First-principles data

the aqueous conversion of [VO(C6H5O2)(OH)2] (tetrahedral, singlet, ligand bound by 1 phenolic O, protonated at phenolic O) to [VO(C6H4O2)(OH)(H2O)2] (octahedral, singlet, ligand bound by 2 phenolic O), balanced by liquid water; ligand, in any protonation state: catecholate
functional: ωB97M-V/SMD//B3LYP-D4 with no outer waters
remark: not checked against measurements
standard Gibbs energy change (ΔG°, 25 °C): 25.6 kJ/mol

aqueous conversion of [Zn(C2O4)(OH)(H2O)2]⁻ (distorted trigonal bipyramidal, singlet, ligand bound by 2 carboxyl O) to [Zn(C2O4)(OH)(H2O)]⁻ (tetrahedral, singlet, ligand bound by 2 carboxyl O), balanced by liquid water; ligand, in any protonation state: oxalate
functional: r2SCAN-D4/SMD//B3LYP-D4 with no outer waters
remark: not checked against measurements
standard Gibbs energy change (ΔG°, 25 °C): 0.8 kJ/mol

aqueous conversion of [MoCl2(OH)3(H2O)]⁻ (distorted octahedral, triplet) to [MoCl2(OH)3]⁻ (trigonal bipyramidal, triplet), balanced by liquid water
functional: ωB97M-V/SMD//B3LYP-D4 with no outer waters
remark: not checked against measurements
standard Gibbs energy change (ΔG°, 25 °C): -8.9 kJ/mol

aqueous conversion of [Hf(HPO4)(H2O)6]²⁺ (dodecahedral, singlet, ligand bound by 2 phosphoryl O, protonated at phosphoryl O) to [Hf(HPO4)(H2O)7]²⁺ (tricapped trigonal prismatic, singlet, ligand bound by 2 phosphoryl O, protonated at phosphoryl O), balanced by liquid water; ligand, in any protonation state: phosphate
functional: PBE0-D3(BJ)/SMD//B3LYP-D4 with no outer waters
remark: not checked against measurements
standard Gibbs energy change (ΔG°, 25 °C): 36.5 kJ/mol

aqueous conversion of [Si(C6H6O7)(OH)3]⁻ (trigonal bipyramidal, singlet, ligand bound by 1 alcohol O and 1 carboxyl O, protonated at carboxyl O ×2) to [Si(C6H5O7)(OH)2]⁻ (square pyramidal, singlet, ligand bound by 1 alcohol O and 2 carboxyl O, protonated at carboxyl O), balanced by liquid water; ligand, in any protonation state: citrate
functional: PBE0-D3(BJ)/SMD//B3LYP-D4 with no outer waters
remark: not checked against measurements
standard Gibbs energy change (ΔG°, 25 °C): 6.3 kJ/mol

aqueous conversion of [LaF4(H2O)3]⁻ (distorted pentagonal bipyramidal, singlet) to [LaF4(H2O)2]⁻ (octahedral, singlet), balanced by liquid water
functional: ωB97M-V/SMD//B3LYP-D4 with no outer waters
remark: not checked against measurements
standard Gibbs energy change (ΔG°, 25 °C): -5.4 kJ/mol

aqueous conversion of [Zr(CHO2)(OH)3(H2O)2] (distorted octahedral, singlet, ligand bound by 1 carboxyl O) to [Zr(CHO2)(OH)3(H2O)] (octahedral, singlet, ligand bound by 2 carboxyl O), balanced by liquid water; ligand, in any protonation state: formate
functional: ωB97M-V/SMD//B3LYP-D4 with no outer waters
remark: not checked against measurements
standard Gibbs energy change (ΔG°, 25 °C): 10.1 kJ/mol

the aqueous conversion of [Fe(OH)2(H2O)3] (distorted trigonal bipyramidal, quintet) to [Fe(OH)2(H2O)2] (tetrahedral, quintet), balanced by liquid water
functional: LC-ωPBE-D3(BJ)/SMD//B3LYP-D4 with no outer waters
remark: not checked against measurements
standard Gibbs energy change (ΔG°, 25 °C): -9.0 kJ/mol

aqueous conversion of [Sc(H3SiO4)(H2O)5]²⁺ (octahedral, singlet, ligand bound by 1 O, protonated at O ×3) to [Sc(H3SiO4)(H2O)7]²⁺ (dodecahedral, singlet, ligand bound by 1 O, protonated at O ×3), balanced by liquid water; ligand, in any protonation state: silicate
functional: LC-ωPBE-D3(BJ)/SMD//B3LYP-D4 with no outer waters
remark: not checked against measurements
standard Gibbs energy change (ΔG°, 25 °C): 45.1 kJ/mol

the aqueous conversion of [La(HO2)3(H2O)3] (roughly tricapped trigonal prismatic, singlet, ligand bound by 3 O and 3 OH, protonated at coordinated O ×3) to [La(HO2)3(H2O)3] (dodecahedral, singlet, ligand bound by 3 O and 2 OH, protonated at O and coordinated O ×2), ligand, in any protonation state: peroxide
functional: LC-ωPBE-D3(BJ)/SMD//B3LYP-D4 with no outer waters
remark: not checked against measurements
standard Gibbs energy change (ΔG°, 25 °C): 20.6 kJ/mol

aqueous conversion of [Zn(C5H7O2)(H2O)4]⁺ (octahedral, singlet, ligand bound by 2 carbonyl O) to [Zn(C5H7O2)(H2O)3]⁺ (trigonal bipyramidal, singlet, ligand bound by 2 carbonyl O), balanced by liquid water; ligand, in any protonation state: acetylacetonate
functional: r2SCAN-D4/SMD//B3LYP-D4 with no outer waters
remark: not checked against measurements
standard Gibbs energy change (ΔG°, 25 °C): 7.4 kJ/mol

aqueous conversion of [Bi(NH3)2(OH)(H2O)3]²⁺ (roughly octahedral, singlet) to [Bi(NH3)2(OH)(H2O)]²⁺ (seesaw, singlet), balanced by liquid water
functional: PBE0-D3(BJ)/SMD//B3LYP-D4 with no outer waters
remark: not checked against measurements
standard Gibbs energy change (ΔG°, 25 °C): 0.3 kJ/mol

aqueous conversion of [Mg(C2H4NO2)(H2O)4]⁺ (octahedral, singlet, ligand bound by 1 amine N and 1 carboxyl O) to [Mg(C2H4NO2)(H2O)3]⁺ (trigonal bipyramidal, singlet, ligand bound by 1 amine N and 1 carboxyl O), balanced by liquid water; ligand, in any protonation state: glycinate
functional: r2SCAN-D4/SMD//B3LYP-D4 with no outer waters
remark: not checked against measurements
standard Gibbs energy change (ΔG°, 25 °C): 15.5 kJ/mol

the aqueous conversion of [WO3(OH)]⁻ (tetrahedral, singlet) to [WO2(OH)3]⁻ (trigonal bipyramidal, singlet), balanced by liquid water
functional: LC-ωPBE-D3(BJ)/SMD//B3LYP-D4 with no outer waters
remark: not checked against measurements
standard Gibbs energy change (ΔG°, 25 °C): 19.2 kJ/mol

aqueous conversion of [Si(C2H3O2)2(OH)2] (tetrahedral, singlet, ligand bound by 2 carboxyl O) to [Si(C2H3O2)2(OH)2(H2O)] (trigonal bipyramidal, singlet, ligand bound by 2 carboxyl O), balanced by liquid water; ligand, in any protonation state: acetate
functional: ωB97M-V/SMD//B3LYP-D4 with no outer waters
remark: not checked against measurements
standard Gibbs energy change (ΔG°, 25 °C): 24.1 kJ/mol

aqueous conversion of [Cu(C4H5NO4)(H2O)]⁻ (distorted T-shaped, singlet, ligand bound by 1 amine N and 1 carboxyl O) to [Cu(C4H6NO4)(OH)]⁻ (linear, singlet, ligand bound by 1 carboxyl O, protonated at amine N), balanced by liquid water; ligand, in any protonation state: iminodiacetate
functional: r2SCAN-D4/SMD//B3LYP-D4 with no outer waters
remark: not checked against measurements
standard Gibbs energy change (ΔG°, 25 °C): 8.9 kJ/mol